formula, case, method, remark, "EB(Hf 4f7/2) (adsorbate-free surface E_vac = 0, calibrated to one experimental line) [eV]"
am-HfO2 with a surface F concentration of 6.7 at./nm², "surface Hf atom (bonded to 3 O and 3 F, and to N of the adsorbate; 2.7 Å below the adsorbate-free surface's top heavy atom) beside intact adsorbed HNMe2, adsorbate coverage of 0.84 per nm²", r²SCAN ΔSCF on r²SCAN+rVV10 geometries, "its lab check passed, but had no case like this; one small patch, and a learned potential made the glass; the surface is metastable, as it has a lower form; its calibration, in a metal, may not carry over; a bond of the surface opens; less sure for a transition metal in a compound", 22.45